r2SCAN+rVV10 gives UOCl₄ (I4/m) an effective mass of holes in the a–b plane of 2.8 mₑ and a hole effective mass along c of 3.2 mₑ.